DFT results

Task: estimate the DD-PBE0 on HSE06 geometries result for C on B's site next to Mg on B's site in BN (F-43m) (charge +1, spin 1/2, about Cs symmetry, nucleus: B with 4 N at 1.52 to 1.57 Å, 1.52 Å from the atom with the most spin).
Answer: isotropic component of the boron-11 hyperfine interaction -17.4 MHz, ¹¹B anisotropic hyperfine constant b (A∥ = a + 2b) 1.42 MHz, ¹¹B quadrupolar coupling constant C_Q 0.39 MHz and spin density integrated over the atom's Voronoi cell -0.005 electrons